DFT-HSE06 predicts that orthorhombic AlNi5 (Cmmm) has a computed E_gap of 0.0 eV.
r²SCAN+rVV10 gives orthorhombic MgIrRuCoC (Pmmm) a computed E_gap of 0.0 eV.